Calculated properties

TiN$_3$Cl$_3$ (space group P$\bar{1}$, triclinic) was studied in HSE06+D3(BJ), where its calculated width of the largest electronic gap close to E$_F$ equals 3.646 eV and its calculated electronic gap between occupied and empty levels equals 3.646 eV. Within GGA-PBEsol, the (11$\bar{2}$0) facet of BaMgAuZn (space group R3m, rhombohedral) (4.7 Å slab) is found to have a specific surface energy of 0.69 J/m². Ga$_2$S$_2$Te (space group R$\bar{3}$m, rhombohedral) was studied in DFT-LDA, where its DOS within ~0.2 eV of E$_F$ equals 0.247 states/eV per atom, its G$_{VRH}$ equals 19.82 GPa, its Young's modulus E in the Hill approximation equals 52.31 GPa, its single-crystal elastic constant C11 equals 129.0 GPa, its single-crystal elastic constant C12 equals 53.28 GPa and its single-crystal elastic constant C13 equals 24.87 GPa. The (100) facet of Nb$_3$V$_5$ (space group Cmmm, orthorhombic) (7.8 Å slab) was studied in GGA-PBEsol, where its specific surface energy equals 2.60 J/m².